Computed values

Compound	System	Functional	Remark	Result
Ir_5 on fully CH3-terminated Si(111) (one CH3 on each top Si atom)	lowest form found, unreacted with the surface	DFT (PBEsol)	the same calculation in r2SCAN+rVV10 missed its lab check; rests on an intact structure that is metastable against reacting with the surface	per-atom energy with the bulk metal as zero 3.65 eV; cluster binding energy per atom with respect to atoms in vacuum (> 0 if bound) 4.72 eV; splitting energy into 3-atom + 2-atom adsorbed clusters 5.64 eV
Ru ad-cluster of 4 atoms on a freestanding MoS2 sheet one layer thick, lacking one in 16 of its top S atoms	lowest form found, unreacted with the surface	r2SCAN+rVV10	this method missed its lab check; rests on an intact structure that is metastable against reacting with the surface	per-atom energy with the bulk metal as zero 2.29 eV; cluster binding energy per atom with respect to atoms in vacuum (> 0 if bound) 4.38 eV
Ir_4 cluster adsorbed on Pt(111)	lowest form found, unreacted with the surface	r2SCAN+rVV10	this method missed its lab check; the program warned about an electronic state	per-atom energy with the bulk metal as zero 1.64 eV; cluster binding energy per atom with respect to atoms in vacuum (> 0 if bound) 5.93 eV; splitting energy into 2-atom + 2-atom adsorbed clusters 1.64 eV
a 4-atom Ir cluster on TiN(111), with a full layer of O in the places of the next N	lowest form found, unreacted with the surface	DFT (PBEsol)	the same calculation in r2SCAN+rVV10 missed its lab check; an idealized termination	per-atom energy with the bulk metal as zero 3.52 eV; cluster binding energy per atom with respect to atoms in vacuum (> 0 if bound) 4.85 eV
3-atom cobalt nucleus on the clean InP(110) surface	lowest form found, including any reaction with the surface	r2SCAN+rVV10	this method missed its lab check; an atom lies within the surface; it reacts with the surface, and a lower structure may well be missing; the reference is hcp Co, though this method puts fcc lower	per-atom energy with the bulk metal as zero 1.07 eV
5-atom Ir cluster on α-SiO2(101) (cristobalite) with a surface F density of 4.9 nm⁻²	lowest form found, unreacted with the surface	rev-vdW-DF2	the same calculation in r2SCAN+rVV10 missed its lab check	per-atom energy with the bulk metal as zero 3.57 eV; cluster binding energy per atom with respect to atoms in vacuum (> 0 if bound) 4.14 eV
Pd_2 cluster on the clean m-HfO2(-111) surface	lowest form found, unreacted with the surface	r2SCAN+rVV10	this method missed its lab check; this method wrongly makes the bulk metal magnetic	per-atom energy with the bulk metal as zero 1.89 eV
6-atom Au cluster on the bare, p(2×2)-reconstructed Ge(100) surface with buckled dimers	lowest form found, unreacted with the surface	DFT (PBEsol)	the same calculation in r2SCAN+rVV10 missed its lab check; rests on an intact structure that is metastable against reacting with the surface	per-atom energy with the bulk metal as zero 0.31 eV; cluster binding energy per atom with respect to atoms in vacuum (> 0 if bound) 3.42 eV; splitting energy into 4-atom + 2-atom adsorbed clusters 1.07 eV; splitting energy into 3-atom + 3-atom adsorbed clusters 1.12 eV
Co_3 cluster adsorbed on Cu(100)	lowest form found, unreacted with the surface	r2SCAN+rVV10	this method missed its lab check; the reference is hcp Co, though this method puts fcc lower	per-atom energy with the bulk metal as zero 1.15 eV
W_6 cluster on monolayer WSe2	lowest form found, unreacted with the surface	DFT (PBEsol)	the same calculation in r2SCAN+rVV10 missed its lab check	per-atom energy with the bulk metal as zero 3.36 eV; cluster binding energy per atom with respect to atoms in vacuum (> 0 if bound) 5.78 eV; splitting energy into 3-atom + 3-atom adsorbed clusters 7.96 eV
supported Mo_6 cluster on NH2- and NH-covered β-Si3N4(10-10) (4.5 and 4.5 per nm², respectively)	lowest form found, unreacted with the surface	rev-vdW-DF2	the same calculation in r2SCAN+rVV10 missed its lab check; may include a change of the surface itself; a lower flat form between the capping groups may have been missed; a cluster changed between flat and heaped in this method	per-atom energy with the bulk metal as zero 2.46 eV; cluster binding energy per atom with respect to atoms in vacuum (> 0 if bound) 4.30 eV
1T-HfS2-monolayer-supported Au2 cluster	lowest form found, unreacted with the surface	r2SCAN+rVV10	this method missed its lab check	per-atom energy with the bulk metal as zero 1.84 eV; cluster binding energy per atom with respect to atoms in vacuum (> 0 if bound) 1.98 eV